| Compound | Symmetry | Case | Functional | Remark | Result | measured |
|---|---|---|---|---|---|---|
| Cs4Sn3I2Br10 | C2/m | - | HSE06 hybrid DFT | - | computed band gap 0.57 eV | - |
| NaBaInAs2 | I-4m2 | - | HSEsol | - | net magnetic moment μ 0.00 μB per atom | - |
| GaTi5Sb2 | I4/mcm | - | r2SCAN meta-GGA | - | ΔE_f -0.62 eV/atom | - |
| AcGdO3 | Pnma | - | r2SCAN meta-GGA | - | K_0 135 GPa | - |
| ScPa | I41/amd | without spin polarization | r2SCAN meta-GGA | - | K_0 70 GPa | - |
| VFeCaO5 | Pbam | - | r2SCAN meta-GGA | - | crystal density 4.10 g/cm³; formation energy ΔE_cp relative to the most competing phases 57 meV/atom; cohesive energy 5.75 eV/atom | - |
| Al2CoLi | P42/mnm | - | DFT (PBE) | - | crystal density 3.27 g/cm³; cohesive energy 3.64 eV/atom; electronic density of states at the Fermi level N(E_F) 0.59 per eV per atom | - |
| OsBi4I2 | I4/m | - | r2SCAN+rVV10 | - | ΔE_f -0.11 eV/atom | - |
| InCsBr4 | I-4 | - | HSE06 with spin-orbit coupling | - | conduction-band-edge spin splitting calculated with HSE06 0.000 meV; HSE06 conduction-band-edge Rashba constant 0.02 eV Å; valley splitting at the valence band maximum (HSE06) 0.000 meV; difference between the minimum direct gap and the fundamental gap (HSE06+SOC) 0.00 eV | - |
| Re3KO2N4 | Amm2 | - | r2SCAN+rVV10 | - | atomic volume 14.1 Å³ per atom | - |
| BiCsO2 | C2/c | - | r2SCAN meta-GGA | - | crystal density 6.32 g/cm³; cohesive energy 3.62 eV/atom | - |
| ZrHf2N2 | R-3m | - | r2SCAN meta-GGA | - | net magnetic moment μ 0.00 μB per atom | - |
| B4O3N2 | Imm2 | - | HSE06 hybrid DFT | - | computed lowest direct bandgap 7.05 eV | - |
| cuprous cyanide | R3m | - | HSE06 hybrid DFT | - | computed lowest direct bandgap 4.82 eV; crystal density 2.15 g/cm³ | CuCN (phase not stated): density 2.9 g/cm³ (given as specific gravity) |
| InKTe2 | I4/mcm | - | DFT (PBE) | - | crystal density 4.69 g/cm³; formation energy ΔE_cp relative to the most competing phases -62 meV/atom; cohesive energy 2.71 eV/atom | - |
| FeCo2Sb3O12 | P21212 | - | a study of an altermagnet's splitting in HSE06 (with r2SCAN+U's k-mesh correction) | from a coarse k-mesh | average altermagnetic spin splitting (HSE06) 0.022 eV | - |